Computed values

Calculations on the (100) surface of PdAu4In (space group C2/m) (4.3 Å film) with r²SCAN yield an average distance from each atom to its closest neighbor of 2.862 Å, a film thickness (nucleus to nucleus) of 2.853 Å and a minimum atomic pair distance r_min of 2.853 Å.
With HSE06, we obtain for a (10-11) slab of TaNb6Co6 (space group R-3m, rhombohedral) (12.6 Å film) a density of states within about 0.2 eV of the Fermi energy of 0.803 states/eV per atom.
Calculations on a W substitutional on Ta (W_Ta) in TaPtZn2 (space group P4mm, tetragonal) (1 in 8) with PBEsol yield a density of states within about 0.4 eV of the Fermi energy of 0.336 states/eV per atom.
Calculations on a Sb substitutional on Si (Sb_Si) (site 1 of 2) in Ba2NiSi3 (space group P-62m, hexagonal) (1 in 18) with r2SCAN+SOC yield a density of states within about 0.4 eV of the Fermi energy of 0.343 states/eV per atom.